Q: What does r²SCAN+rVV10 give for the reaction N-H* + Si2H6 → N-SiH2(SiH3)* + H2 on a-Si<sub>2</sub>N<sub>2</sub>O with NH<sub>2</sub>, OH and NH surface densities of 1.7, 3.4 and 3.4 nm⁻² (cell footprint 1.18 nm²) (remark: this method missed its lab check on barriers; its edge-sharing tetrahedra may be unusually reactive; one patch of a glass that a learned potential made; the slab has a lower form)?
A: The energy barrier with respect to the adsorbed state is 1.57 eV and the E<sub>TS</sub> relative to the separated reactants is 1.10 eV.

Task: estimate the RPBE//r²SCAN+rVV10 result for the reaction (O)2HfCl2* + H2O → (O)2HfCl(OH)* + HCl (co-reactant's ligand exchange; following O-H* + HfCl4 → O-HfCl3* + HCl and then O-H* + O-HfCl3* → (O)2HfCl2* + HCl; the grafted Hf is bonded to two O and one OH of the surface) on amorphous SiO<sub>2</sub> with a surface OH concentration of 4.1 per nm² (cell cross-section 1.45 nm² parallel to the surface) (remark: r2SCAN+rVV10 missed its lab check on barriers; no saddle was found; one patch of a glass that a learned potential made).
Answer: activation energy with respect to the adsorbed reactant 1.17 eV

Q: What does rev-vdW-DF2//r²SCAN+rVV10 give for the etch step CHF3(g) → CHF2 (on 1 O and 1 Ti) + F (on 1 Ti) (CHF3 breaking its C-F bond) on bare anatase TiO<sub>2</sub>(101) (simulation cell with a 1.16 nm² cross-section parallel to the surface) (remark: not checked against measurements)?
A: The reaction barrier with respect to the adsorbed reactant is 1.56 eV, the transition state energy with respect to the separated reactants is 1.19 eV, the energy barrier for the back reaction is 2.30 eV and the max_(i<j) (E<sub>j</sub> − E<sub>i</sub>) along the reaction path is 1.56 eV.

Task: estimate the ωB97M-V//r²SCAN+rVV10 result for the reaction H* + H* → H2(g) (recombinative desorption; both atoms leave one Si atom) with both atoms from the first of two neighbouring top atoms that aren't dimerised (SiH-H and SiH-H) on H-covered Si(001)-2×1, strained by −3.0% in its plane (2.22 nm² cell) (remark: r2SCAN+rVV10 missed its lab check on barriers).
Answer: forward activation energy 2.09 eV, reverse activation energy from the adsorbed products 0.36 eV and E<sub>a</sub>,overall incl. desorption (largest energy increase from any state to a later one) 2.09 eV

Q: What does rev-vdW-DF2//r²SCAN+rVV10 give for the etch step *Al + *NH2 + HF(g) + HF(g) → *Al-F + HF(g) + NH3(g) (HF turning NH2 into NH3, with a second HF as the proton's relay) on AlN(0001), with NH2 on three in four of the top Al atoms and NH3 on the rest (1.00 nm² cell) (remark: not checked against measurements; a higher saddle may lie on the way; the polar slab has an unscreened field; the saddle covers only a later part of the step)?
A: The forward barrier from the starting geometry of the path is 1.81 eV and the TS energy relative to isolated reactants is 0.21 eV.

Q: What does rev-vdW-DF2//r²SCAN+rVV10 give for the reaction C6H11O* + H2 → C6H12O + H* at a full inhibitor layer of 3-hexyne (bound by hexyne + H* → C6H11*; 2.8 per nm²) on Cu<sub>2</sub>O(100) with 5.6 bridging OH/nm² (model of native copper oxide) (cell footprint 1.43 nm²) (remark: r2SCAN+rVV10 missed its lab check on layers' densities and losses; an unconfirmed saddle)?
A: The energy barrier with respect to the adsorbed state is 1.00 eV and the E<sub>TS</sub> relative to the separated reactants is 0.96 eV.

Task: estimate the rev-vdW-DF2//r²SCAN+rVV10 result for the reaction Ge (second layer) + Si (top layer) → Ge (top layer) + Si (second layer) (direct exchange between the top two layers; the two bonded atoms swap places directly, with no adatom or vacancy to help) on clean Si(001)-2×1, strained by +1.5% in its plane (2.44 nm² cell) (remark: not checked against measurements; a bare dimer is flat rather than buckled in some state; a higher saddle may lie on the way; its electronic state is in doubt; on this stretched face a flat dimer may be lower).
Answer: forward activation energy 1.58 eV and activation energy for the back reaction 1.93 eV

Q: What does optB88-vdW//r²SCAN+rVV10 give for the reaction O-H* + Hf(MeCp)2Me2 → O-Hf(MeCp)2Me* + CH4 (Hf(MeCp)2Me2 = dimethylbis(methylcyclopentadienyl)hafnium) on OH-terminated amorphous Ta<sub>2</sub>O<sub>5</sub> (4.7 OH nm⁻²) (cell footprint 1.27 nm²) (remark: r2SCAN+rVV10 missed its lab check on barriers; one patch of a glass that a learned potential made; the saddle covers only part of the step; the slab has a lower form)?
A: The energy barrier with respect to the adsorbed state is 0.40 eV and the E<sub>TS</sub> relative to the separated reactants is -1.19 eV.

Q: What does optB88-vdW//r²SCAN+rVV10 give for the reaction Mo(NMe2)4 → Mo(NMe2)3* + NMe2* (Mo(NMe2)4 = tetrakis(dimethylamido)molybdenum) on bare Pt(111) (1.07 nm² cell) (remark: r2SCAN+rVV10 missed its lab check on barriers; a higher saddle may lie on the way; crowded by its periodic images; its electronic state is in doubt; other bonds change too)?
A: The energy barrier with respect to the adsorbed state is 0.59 eV and the E<sub>TS</sub> relative to the separated reactants is -3.08 eV.

Q: What does r²SCAN+rVV10 give for the reaction N-H* + N-SiH2Cl* → (N)2SiH2* + HCl (later ligand exchange; following N-H* + SiH2Cl2 → N-SiH2Cl* + HCl; the grafted Si is bonded to one NH of the surface) on β-Si<sub>3</sub>N<sub>4</sub>(0001) terminated with 6.0 NH<sub>2</sub> and 6.0 NH groups per nm² (cell cross-section 1.50 nm² parallel to the surface) (remark: this method missed its lab check on barriers; may be largely strain)?
A: The forward activation energy is 1.74 eV.

Q: What does HSE06-D3(BJ)//r²SCAN+rVV10 give for the etch step (*Ge)2(*GeH)GeF + HF(g) + NH3(g) → (*Ge)2GeF2 + *GeH2 + NH3(g) (HF breaking the Ge-Ge dimer bond, with NH3 as the proton's relay) on (2×1) Ge(100) with one hydrogen atom chemisorbed on each atom of the surface dimers (computational cell spanning 1.28 nm² in the surface plane) (remark: r2SCAN+rVV10 missed its lab check on barriers)?
A: The reaction barrier measured from the adsorbed initial state is 0.77 eV, the TS energy relative to isolated reactants is -0.23 eV, the reverse activation energy relative to the adsorbed products is 0.53 eV and the effective activation energy E<sub>a</sub>,eff (largest rise from any state to any subsequent state, desorption included) is 0.78 eV.

Task: estimate the optB88-vdW//r²SCAN+rVV10 result for the reaction C4H9S* → C4H9* + S* at a full inhibitor layer of butanethiol (bound by BuSH → C4H9S* + ½ H2; 5.6 per nm²) on bare TiN(100) slab (cell footprint 1.78 nm²) (remark: r2SCAN+rVV10 missed its lab check on layers' densities and losses).
Answer: barrier height 2.41 eV